Simulation summary

Crystal & Space group & Method & Result \\
\hline
CoTeSe$_2$ & C2/m & r2SCAN & zz component of the Se electric-field-gradient tensor in its principal axis system 12.8 ×10²¹ V/m²; EFG asymmetry parameter η at the Se site 0.03 \\
C6H11BrN2O & P-1 & r2SCAN+rVV10 & zz component of the O electric-field-gradient tensor in its principal axis system -15.0 ×10²¹ V/m²; EFG asymmetry parameter η at the O site 0.76; magnitude of e²qQ/h at the O site 9.26 MHz; highest-frequency O NQR line 2.55 MHz; zz component of the Br electric-field-gradient tensor in its principal axis system -1.95 ×10²¹ V/m²; EFG asymmetry parameter η at the Br site 0.91 \\
ThCr2B6 & Immm & r2SCAN & zz component of the Th electric-field-gradient tensor in its principal axis system 44.3 ×10²¹ V/m²; EFG asymmetry parameter η at the Th site 0.29; magnitude of e²qQ/h at the Th site 3330 MHz; highest-frequency Th NQR line 983 MHz; zz component of the Cr electric-field-gradient tensor in its principal axis system 5.75 ×10²¹ V/m²; EFG asymmetry parameter η at the Cr site 0.51 \\
Li3TiV2O6 & P-1 & r2SCAN+U & zz component of the Ti electric-field-gradient tensor in its principal axis system -3.60 ×10²¹ V/m²; EFG asymmetry parameter η at the Ti site 0.53; magnitude of e²qQ/h at the Ti site 21.5 MHz; highest-frequency Ti NQR line 4.47 MHz; zz component of the V electric-field-gradient tensor in its principal axis system -4.04 ×10²¹ V/m²; EFG asymmetry parameter η at the V site 0.32 \\
C$_5$H$_8$BrIN$_2$OS & P-1 & r2SCAN+rVV10 & zz component of the O electric-field-gradient tensor in its principal axis system -13.7 ×10²¹ V/m²; EFG asymmetry parameter η at the O site 0.22; magnitude of e²qQ/h at the O site 8.47 MHz; highest-frequency O NQR line 2.52 MHz; zz component of the S electric-field-gradient tensor in its principal axis system 17.2 ×10²¹ V/m²; EFG asymmetry parameter η at the S site 0.79 \\
Y$_2$RhP & Amm2 & r2SCAN & zz component of the Rh electric-field-gradient tensor in its principal axis system 10.2 ×10²¹ V/m²; EFG asymmetry parameter η at the Rh site 0.08; zz component of the P electric-field-gradient tensor in its principal axis system -2.95 ×10²¹ V/m²; EFG asymmetry parameter η at the P site 0.21 \\
Nb$_3$Ni$_6$Al$_2$ & Im-3m & r2SCAN & zz component of the Nb electric-field-gradient tensor in its principal axis system -2.30 ×10²¹ V/m²; EFG asymmetry parameter η at the Nb site 0.00; magnitude of e²qQ/h at the Nb site 17.8 MHz; highest-frequency Nb NQR line 2.96 MHz; zz component of the Ni electric-field-gradient tensor in its principal axis system 1.91 ×10²¹ V/m²; EFG asymmetry parameter η at the Ni site 0.36 \\
LiSbBr$_6$ & C2/m & r2SCAN+rVV10 & zz component of the Li electric-field-gradient tensor in its principal axis system 0.041 ×10²¹ V/m²; EFG asymmetry parameter η at the Li site 0.12; magnitude of e²qQ/h at the Li site 0.039 MHz; highest-frequency Li NQR line 0.020 MHz; zz component of the Sb electric-field-gradient tensor in its principal axis system -0.62 ×10²¹ V/m²; EFG asymmetry parameter η at the Sb site 0.44 \\
Ba$_2$ScAg$_3$Sb$_4$ & P-4m2 & r2SCAN+rVV10 & zz component of the Ba electric-field-gradient tensor in its principal axis system 0.69 ×10²¹ V/m²; EFG asymmetry parameter η at the Ba site 0.71; magnitude of e²qQ/h at the Ba site 3.96 MHz; highest-frequency Ba NQR line 2.14 MHz; zz component of the Sc electric-field-gradient tensor in its principal axis system -0.01 ×10²¹ V/m² \\
gadolinium cuprate & I4/mmm & r2SCAN & zz component of the Gd electric-field-gradient tensor in its principal axis system 3.94 ×10²¹ V/m²; EFG asymmetry parameter η at the Gd site 0.00; magnitude of e²qQ/h at the Gd site 121 MHz; highest-frequency Gd NQR line 60.6 MHz; zz component of the Cu electric-field-gradient tensor in its principal axis system -0.73 ×10²¹ V/m²; EFG asymmetry parameter η at the Cu site 0.00 \\
ScNiCu & Cmcm & r2SCAN & zz component of the Sc electric-field-gradient tensor in its principal axis system 2.01 ×10²¹ V/m²; EFG asymmetry parameter η at the Sc site 0.50; magnitude of e²qQ/h at the Sc site 10.7 MHz; highest-frequency Sc NQR line 2.23 MHz; zz component of the Ni electric-field-gradient tensor in its principal axis system 3.79 ×10²¹ V/m²; EFG asymmetry parameter η at the Ni site 0.19 \\
LiCdPS4 & I-4 & r2SCAN & zz component of the Li electric-field-gradient tensor in its principal axis system 0.033 ×10²¹ V/m²; EFG asymmetry parameter η at the Li site 0.00; magnitude of e²qQ/h at the Li site 0.032 MHz; highest-frequency Li NQR line 0.016 MHz; zz component of the Cd electric-field-gradient tensor in its principal axis system 4.64 ×10²¹ V/m²; EFG asymmetry parameter η at the Cd site 0.00 \\